{"formula": "GaPt7", "sg": "Fm-3m, No. 225", "xc": "PBEsol", "longitudinal speed of sound in a polycrystal [km/s]": 4.255, "transverse speed of sound in a polycrystal [km/s]": 1.873, "elastic Debye temperature [K]": 255.8}
{"formula": "L12 TiAl3", "sg": "Pm-3m", "case": "+4.5% shear strain between [110] and [001]", "xc": "optB86b-vdW", "density of states within about 0.2 eV of the Fermi level [states/eV per atom]": 0.596, "mean Fermi velocity [10⁵ m/s]": 4.986, "energy relative to the unstrained cell [meV/atom]": 7.846, "shear stress [GPa]": 3.588}
{"formula": "monoclinic C2Ca-III", "xc": "optB88-vdW", "lowest optical phonon at the zone centre (negative if imaginary) [cm⁻¹]": 88.08}
{"formula": "C3NbSiW", "sg": "P3m1, No. 156", "case": "ε_biax = +1.6% in the (10-10) plane", "xc": "r2SCAN", "density of states within about 0.2 eV of the Fermi level [states/eV per atom]": 0.414, "energy relative to the unstrained cell [meV/atom]": 8.819, "mean in-plane stress, positive in tension [GPa]": 7.033}